First-principles data

* RbLi2YCl6 (R-3), under 2 GPa: r2SCAN meta-GGA volumetric strain -9.463 %
* NbTi2C2N (P3m1): DFT-LDA ΔEf -1.21 eV per atom
* MgYNS (P4/mmm): DFT (PBEsol) effective mass of electrons 0.31 m_0
* Sc2RuIn (P4/mmm), under 1.5 GPa: AM05 lowest Γ-point phonon frequency excluding acoustic modes (imaginary reported as negative) 112.6 cm-1